Simulation summary

Formula; Symmetry; System; Method; Remark; Result
rhombohedral Sc3RhPt3; R-3; Fe-on-Rh substitution (14-fold site), 1/4 substitution; HSE06 hybrid DFT; -; "N(E) within ~0.4 eV of EF 0.452 states/eV per atom; spin polarization near the Fermi level -2.13 %; total spin magnetic moment of the cell 3.742 Bohr magnetons; maximum local spin moment 3.644 Bohr magnetons"
orthorhombic Sr2Cu4ZnSi3; C222; As-on-Si substitution (4-fold site), 1/9 substitution; HSE06 hybrid DFT; -; N(E) within ~0.4 eV of EF 0.331 states/eV per atom
TaMo15; Pm-3m; neutral H interstitial, 32-atom cell; vdW-DF2; -; N(E) within ~0.4 eV of EF 0.641 states/eV per atom
tetragonal Pt9CuSn2; P4/mmm; -; DFT-LDA; -; N(E) within ~0.4 eV of EF 0.765 states/eV per atom
tetragonal Fe2Pt3Ni3; I4122; neutral Fe-on-Pt antisite defect (next to 4 Fe, 4 Ni and 4 Pt), 32-atom supercell; HSE06 hybrid DFT; -; "N(E) within ~0.4 eV of EF 0.250 states/eV per atom; spin polarization near the Fermi level -31.82 %; total spin magnetic moment of the cell 46.38 Bohr magnetons; maximum local spin moment 3.639 Bohr magnetons"
trigonal Hf3Nb2Mo3C4; P3m1; Ta-on-Nb substitution (next to 3 Hf, 3 Mo and 6 Nb), x_Ta = 25%; DFT (PBEsol); -; N(E) within ~0.4 eV of EF 0.694 states/eV per atom
tetragonal MgLa2Rh3Ge4; P-4m2; neutral Rh-on-Ge antisite defect (site 1 of 3), 30-atom supercell; HSE06 hybrid DFT; -; N(E) within ~0.4 eV of EF 0.490 states/eV per atom
tetragonal ScMn4Al8; I4/mmm; -; BLYP; -; N(E) within ~0.4 eV of EF 0.666 states/eV per atom
hexagonal HfNi6Si4; P-6m2; neutral Ni monovacancy (12-fold site), 33-atom supercell; HSE06 hybrid DFT; doubtful: the average over energy may be far from the value at the Fermi level itself, and can even change the other way; N(E) within ~0.4 eV of EF 0.335 states/eV per atom
Nb2AsP; Cm; Hf substituting for Nb (site 3 of 6), 16.7% Hf; DFT-LDA; -; N(E) within ~0.4 eV of EF 0.509 states/eV per atom
L12 Ni3Ge; -; Sn-on-Ge substitution, 1/8 substitution; DFT (PBEsol); -; N(E) within ~0.4 eV of EF 0.705 states/eV per atom
Ca2MgCoRh; C2/c; -; optB88-vdW+SOC; -; "N(E) within ~0.4 eV of EF 0.750 states/eV per atom; maximum local spin moment 1.035 Bohr magnetons; maximum magnitude of the site-projected orbital moment 0.065 Bohr magnetons"
cubic ScWCr4; F-43m; Mo-on-W substitution, x_Mo = 25%; HSE06 hybrid DFT; -; N(E) within ~0.4 eV of EF 0.407 states/eV per atom
D03 triiron aluminide; -; Co-on-Al substitution, 1/8 substitution; r2SCAN meta-GGA; -; "N(E) within ~0.4 eV of EF 0.662 states/eV per atom; spin polarization near the Fermi level -49.93 %; total spin magnetic moment of the cell 62.81 Bohr magnetons; maximum local spin moment 2.813 Bohr magnetons"
orthorhombic ZrTiTa2Si8; Pmm2; Pb-on-Ti substitution, 1/4 substitution; r2SCAN+rVV10; -; N(E) within ~0.4 eV of EF 0.351 states/eV per atom
La7Ir3; P63mc; neutral H interstitial, 40-atom cell; HSEsol; -; N(E) within ~0.4 eV of EF 0.834 states/eV per atom
hexagonal Sc10Ga3Bi3; P-62m; neutral Bi self-interstitial, 32-atom supercell; HSE06 hybrid DFT; -; N(E) within ~0.4 eV of EF 0.567 states/eV per atom
cubic RuPdGa2; Fm-3m; -; HSE12s; -; N(E) within ~0.4 eV of EF 0.337 states/eV per atom
InAl2N2As; Cm; P substituting for N (site 1 of 4), 1 in 12; r2SCAN meta-GGA; -; N(E) within ~0.4 eV of EF 0.041 states/eV per atom
CaTcF6; Fm-3m; neutral Ca vacancy, 32-atom cell; mBEEF; doubtful: the average over energy may be far from the value at the Fermi level itself, and can even change the other way; N(E) within ~0.4 eV of EF 0.984 states/eV per atom
Y5NiPb3; P63/mcm; -; BLYP; -; N(E) within ~0.4 eV of EF 0.768 states/eV per atom
hexagonal V4C3Si; P63/mmc; Ta-on-vanadium substitution (6-fold site), x_Ta = 4.17%; mBEEF; -; N(E) within ~0.4 eV of EF 0.609 states/eV per atom
rhombohedral PtAuBi2; R-3m; neutral Bi monovacancy, 28-atom supercell; AM05; -; N(E) within ~0.4 eV of EF 0.496 states/eV per atom
tetragonal RhPt2CuNi4; I4/mmm; -; DFT (PBEsol); -; "N(E) within ~0.4 eV of EF 1.620 states/eV per atom; spin polarization near the Fermi level -10.64 %; highest zone-center phonon frequency of the computed cell 283.6 cm^-1; maximum local spin moment 0.227 Bohr magnetons; excess enthalpy over a mechanical mixture of I4/mmm RhPt2Cu5 and I4/mmm RhPt2Ni5 -7.127 meV/atom"